First-principles data

We ran DFT-PBEsol on tetragonal Al2AgTa (space group P4/mmm) and found that its DOS within ~0.2 eV of EF is 0.296 states/eV per atom, its average Fermi velocity is 5.582 10⁵ m/s, its GH is 51.84 GPa, its polycrystalline Young's modulus (Hill) is 137.8 GPa, its elastic constant C11 is 283.9 GPa and its elastic constant C12 is 44.21 GPa. When cubic AlAuRuMn (space group F-43m) is calculated with hybrid DFT (HSE06), the softest optical mode frequency at q = 0 (negative if unstable) is 147.4 cm-1.